formula	space group	theory	result
Ca2YAg9	R-3m	r²SCAN	ε1 at 633 nm -14; imaginary part of the dielectric function at 633 nm 6.3
Ag2Sc2SnS6	C2/m	r²SCAN	incompressibility 37 GPa
CaIr2In9	P6/mmm	r²SCAN	average volume of calcium atoms by Bader partitioning 19.3 Å³; average volume of iridium atoms by Bader partitioning 23.2 Å³; average volume of indium atoms by Bader partitioning 24.8 Å³
K2NiF4-type K2MgF4	-	r²SCAN	n-type DOS effective mass 0.57 m0; CB effective density of states at 300 K 1.1e+19 per cm³; energy difference between the first and second conduction bands 2.40 eV; hole effective mass mh* 9.1 m0; hole density-of-states effective mass 11 m0; Nv at 300 K 9e+20 per cm³
TlHIBr	R3m	r²SCAN+rVV10	principal EFG component Vzz at the Tl site 2.78 ×10²¹ V/m²; asymmetry parameter η of the Tl EFG tensor 0.00; principal EFG component Vzz at the H site 0.92 ×10²¹ V/m²; asymmetry parameter η of the H EFG tensor 0.00; unsigned quadrupole coupling constant (QCC) of H 0.064 MHz; position of the highest-frequency peak in the hydrogen NQR spectrum 0.048 MHz
C4H10Cl4O2W	Cc, #9	r²SCAN+rVV10	nearest-neighbour H–C distance 1.09 angstrom; nearest-neighbour C–O distance 1.45 angstrom; nearest-neighbour W–O distance 2.15 angstrom; nearest-neighbour W–Cl distance 2.32 angstrom
Cu2CoTi3S8	R-3m, #166	r²SCAN	ρλ figure of merit along the worst transport axis 54.5 ×10⁻¹⁶ Ω m²; charge-current spin polarization Pj 78 %
BaCu4S3	Cmcm, #63	r²SCAN	CBM effective mass 0.33 m0